Computed values

crystal & system & functional & remark & O 1s BE shift (initial state only) vs. mean O BE of the defect-free film [eV] & O 1s binding energy shift without final-state effects, relative to the same atom in the absence of the defect [eV] \\
\hline
amorphous InGaZnO₄ (a-InGaZnO₄) & O atom (bonded to 1 In, 1 Ga and 1 Zn; 3.02 Å from the defect) at an O vacancy holding two H (charge +2; as one H on metal and a hydroxyl; the missing O was bonded to 2 Ga and 1 Zn; nearest metals Ga at 2.0 Å, Zn at 2.1 Å, Ga at 2.5 Å, Ga at 3.1 Å and In at 3.4 Å) & r2SCAN meta-GGA & not checked against measurements; a learned potential made the glass; without the cell's charged background, about 0.2 eV higher per unit of positive charge; with the core hole its sign may differ & -0.24 & 0.06 \\